PET-OMAD-S+D3(BJ) (machine-learned potential) predicts that ZnCd3Te4 (zinc cadmium telluride) [#160] has a bulk modulus B_0 of 47 GPa.
LDA predicts that anhydrite (CaSO4) [Cmcm] (-0.8% uniaxial strain along [100]) has a theoretical bandgap energy of 6.07 eV.
PBEsol+D3(BJ)-ATM predicts that GaAlBP3 [Imm2] has an aggregate compressional wave velocity V_P of 7.642 km/s, a transverse sound velocity v_t of the polycrystalline aggregate of 4.375 km/s and a Debye temperature from elastic constants of 565.4 K.
PBEsol gives Ga2SiSe [#122] (-0.5% equibiaxial strain in (100)) an E_strain of 0.333 meV per atom and a ⟨σ_∥⟩ (tension positive) of -0.468 GPa.
vdW-DF3-opt2 gives YPt5Al2 intermetallic [#139] an average DOS within approximately ±0.2 eV of the Fermi level of 0.224 states/eV per atom.
PBEsol gives Cs2K2OIBr [I4mm] a volume per atom of 37.0 Å³/atom.
r2SCAN gives η-AuSn4 [#68] (-1.6% equibiaxial strain in (010)) an average DOS within approximately ±0.2 eV of the Fermi level of 0.404 states/eV per atom and a ⟨σ_∥⟩ (tension positive) of -1.707 GPa.
PET-OMAD-S (machine-learned potential) gives TaW2N3 (tantalum tungsten nitride) [#155] a formation energy from the elements of -0.68 eV per atom.
LDA predicts that SrCdSn2O6 (strontium cadmium tin oxide) [#146] has an average electron effective mass of 0.22 m_e.
r2SCAN predicts that TiSi3C4 [#38] (+2.25% [010] uniaxial strain) has an E_strain of 5.273 meV per atom and a uniaxial stress (+ tensile, − compressive) of 6.777 GPa.
EAM (force field) predicts that Ti3WPd2 intermetallic [#65] (under 3 GPa pressure) (remark: doubtful: it relaxed to a cell whose proportions differ from the given one's by over 8%) has a lowest zone-centre optic mode frequency (negative when imaginary) of 38.17 1/cm.
PBEsol+D3(BJ) gives AgInBr4 (silver indium bromide) [#82] (under 3 GPa pressure) (remark: doubtful: it relaxed to a cell whose proportions differ from the given one's by over 8%; without LO-TO splitting) an ω_max(Γ) of 237 1/cm.
HSE06 predicts that Ag2CdSiSe2Te2 [C2] has a theoretical smallest direct gap of 1.281 eV.
HSE06 predicts that TiWSSe3 [#156] has an average DOS within approximately ±0.2 eV of the Fermi level of 0.207 states/eV per atom.
MACE-MPA-0 (machine-learned potential) predicts that CdZn6O7 [R3m] has a Hill shear modulus of 35.62 GPa, a Hill-averaged Young's modulus of 97.16 GPa, an elastic constant C11 of 178.5 GPa, an elastic constant C12 of 89.64 GPa, an elastic constant C13 of 81.89 GPa and an elastic constant C33 of 209.2 GPa.
PET-OMAD-S (machine-learned potential) gives Cd2Mg2SeTe3 [R3m] (remark: without LO-TO splitting) an ω_max(Γ) of 265 1/cm.